Calculated properties

Formula	Space group	System	Functional	Harmonic wavenumber (64-site cell, one k-point) [cm-1]
diamond cubic Si	Fd-3m	interstitial O next to interstitial O, charge 0, Cs symmetry, local vibrational mode: the 2nd highest of 4, an asymmetric Si-O-Si stretch	HSE06 at r²SCAN's lattice	1016